Computed values

| compound | system | method | remark | result |
|---|---|---|---|---|
| As vacancy near the As-terminated GaAs(001)/Al2O3 interface | 3.6 Å into the GaAs from interface 1, the upper As-terminated (001) face of GaAs against Al2O3, at a site bonded to 4 Ga | HSE | one site in one model; a metastable level; the defect moves or rebonds away from this site; not converged with the cell's size; this method missed its lab check | thermodynamic charge-state transition energy (0/-1) from the valence band top of GaAs 0.48 eV; EC − Et (0/-1, GaAs) 0.76 eV; Et − Ev (0/-1), a-Al2O3 4.44 eV; CTL (0/-1) depth below the a-Al2O3 CBM 0.99 eV; thermodynamic charge-state transition energy (-2/-3) from the valence band top of GaAs 0.96 eV; EC − Et (-2/-3, GaAs) 0.29 eV |
| As on Ga's site near the interface of HfO2 on GaAs(110) | 4.9 Å into the GaAs from interface 2, the lower (110) face of GaAs against HfO2, at a site bonded to 4 As | HSE | one site in one model; a metastable level; this method missed its lab check | thermodynamic charge-state transition energy (-1/-2) from the valence band top of GaAs 0.92 eV; EC − Et (-1/-2, GaAs) 0.33 eV; Et − Ev (-1/-2), a-HfO2 4.08 eV; CTL (-1/-2) depth below the a-HfO2 CBM 1.47 eV |